DFT results

r2SCAN+rVV10 predicts that the O3 adsorption complex on clean Pt(111) (coverage 0.94 per nm², intact) (remark: at best metastable, as a reacted form is lower in r2SCAN+rVV10) has a shortest bond from adsorbate O to surface Pt of 2.00 Å and a largest change in O-O bond length on adsorption of 0.134 Å.